Simulation summary

Task: estimate the r2SCAN molecular dynamics result for one impact of a neutral 25 eV H atom on bare Si(100), with buckled dimers (p(2×2)) (incident along the normal, aimed at a point 0.1 Å from the highest Si atom, on a line that passes 0.10 Å from Si at the top and 1.82 Å from Si 1.4 Å below the top, slab at 0 K, depths below the host's highest atom, negative above it) (remark: the pseudopotentials make the closest collision's repulsion too low; one trajectory, not a mean).
Answer: nearest-neighbor distance dNN of the projectile at 5.4 fs 1.47 Å, nearest-neighbor distance dNN of the projectile at 6.4 fs 2.15 Å and nearest-neighbor distance dNN of the projectile at 7.3 fs 2.82 Å

Q: What does r2SCAN molecular dynamics give for one impact of a neutral 15 eV He atom on bare W(100) (incident along the normal, on a line that passes 1.45 Å from W at the top and 1.70 Å from W at the top, slab at 0 K, depths below the host's highest atom, negative above it) (remark: one trajectory, not a mean)?
A: The nearest-neighbor distance dNN of the projectile at 0.5 fs is 3.49 Å, the nearest-neighbor distance dNN of the projectile at 2.9 fs is 2.91 Å, the nearest-neighbor distance dNN of the projectile at 5.4 fs is 2.37 Å, the nearest-neighbor distance dNN of the projectile at 7.9 fs is 1.90 Å, the nearest-neighbor distance dNN of the projectile at 10.5 fs is 1.57 Å and the nearest-neighbor distance dNN of the projectile at 13.5 fs is 1.55 Å.